Computed values

## Cr diffusion along the Σ9 (221)[1-10] symmetric tilt grain boundary in fcc Au
RPBE results
remark: the same calculation in r2SCAN missed its lab check
segregation energy referenced to the solute's lowest-energy site in bulk Au (negative values favor segregation): 0.00 eV